DFT results

1. MgTiCuZn (#216), +3% biaxial strain in the (110) plane, other dimensions held: PBEsol (remark: without LO-TO splitting) highest optical phonon frequency at Γ 278 cm-1
2. ScRh₂Pt (#123): PET-OMat-S (machine-learned potential) (remark: without LO-TO splitting) highest optical phonon frequency at Γ 235 cm-1